First-principles data

Q: What does LDA give for AgC$_5$N$_6$H$_3$ (P2$_1$/c, monoclinic) (uniaxial [001] strain of +1.2%)?
A: The calculated energy gap is 1.3 eV.

Q: What does mBEEF give for YAlGeO5 (Pbam) (+1.12% shear strain between [100] and [001])?
A: The calculated energy gap is 4.8 eV.

Q: What does HSE06 give for YBO3 (R-3c)?
A: The calculated energy gap is 7.1 eV.

Task: estimate the PBEsol+DMFT result for HgFe$_4$Ta (F-43m, cubic) (at the lattice parameters of TaFe$_4$Zn).
Answer: calculated energy gap 0.0 eV

In the lab, unstrained Fe2O3 (hematite, R-3c) shows a band gap of 2.2 eV.
Q: What does PBEsol give for α-Fe2O3 (R-3c) (+2.25% shear strain between [11-20] and [0001])?
A: The calculated energy gap is 0.0 eV.

Task: estimate the HSE06+D3 result for CS$_2$ (carbon disulphide) (Cmce, orthorhombic).
Answer: calculated energy gap 4.3 eV

Task: estimate the r2SCAN result for Al$_5$Ni$_4$Ti (P4/mmm, tetragonal) (+2% biaxial strain in (001), no Poisson relaxation).
Answer: calculated energy gap 0.0 eV

Task: estimate the r2SCAN result for Pt$_2$Ge (P6$_3$/mmc, hexagonal).
Answer: calculated energy gap 0.0 eV

Q: What does PBEsol give for ordered GaAs$_{0.375}$Sb$_{0.625}$ (P3m1, trigonal) ([11-20]–[1-100] shear strain: +0.75%)?
A: The calculated energy gap is 0.0 eV.

Q: What does r2SCAN give for Ti$_3$Sr$_2$BaO$_9$ (P-3m1, trigonal) ((0001) biaxial strain, ε = +1.6%)?
A: The calculated energy gap is 2.1 eV.

As measured, GeSe2 (amorphous) at ambient pressure has an optical gap of 2.1 eV (298 K).
Q: What does HSE06 give for GeSe$_2$ (germanium diselenide) (I-42d, tetragonal) (pressurized to 6 GPa)?
A: The calculated energy gap is 1.6 eV.

Q: What does HSE06+D3 give for C$_2$H$_5$O$_3$Re (P2$_1$/c, monoclinic)?
A: The calculated energy gap is 5.1 eV.

Q: What does r²SCAN+rVV10 give for Re3Pt12Ni (P4/mmm)?
A: The calculated energy gap is 0.0 eV.

Q: What does optB88-vdW give for Hf3VO8 (P-4m2)?
A: The calculated energy gap is 0.0 eV.

Q: What does BEEF-vdW give for TiTaNbHfC$_4$ (P-1, triclinic) ((100) biaxial strain, ε = -1.6%)?
A: The calculated energy gap is 0.0 eV.

Q: What does HSE06 give for Ir$_6$MnMo (P-6m2, hexagonal) (remark: not the ground state)?
A: The calculated energy gap is 0.0 eV.

Q: What does PBEsol give for InGa3P3As (R3m)?
A: The calculated energy gap is 0.3 eV.

Q: What does PBEsol give for InFe$_7$CN (F-43m, cubic)?
A: The calculated energy gap is 0.0 eV.

Task: estimate the v2-sregTM result for Cu$_3$Ta$_2$ (I4/mmm, tetragonal).
Answer: calculated energy gap 0.0 eV

Task: estimate the PBEsol result for AuCu$_5$Mg$_8$Ge$_2$ (C2/m, monoclinic) (pressurized to 8 GPa).
Answer: calculated energy gap 0.0 eV

Q: What does HSE06+D3(BJ) give for HfZrTi2Te8 (P2/m) (under uniaxial strain of -0.75% in the [100] direction)?
A: The calculated energy gap is 0.0 eV.

Task: estimate the HSE06 result for Cd$_4$SSe$_2$Te (R3m, rhombohedral).
Answer: calculated energy gap 0.0 eV

Task: estimate the PBEsol result for Co2Al5 (P63/mmc).
Answer: calculated energy gap 0.0 eV

Q: What does PBEsol give for RuCrV$_4$ (P4/mmm, tetragonal) (at the lattice parameters of V$_4$WRu)?
A: The calculated energy gap is 0.0 eV.